At the GGA-PBEsol level, Li2TiF6 (P-31m) (+3.38% shear strain between [0001] and [1-100]) shows an ε(0) of 12.1.